Within r2SCAN+D3(BJ), Sc2OIBr (C2/m) is found to have a formation energy of -2.33 eV per atom.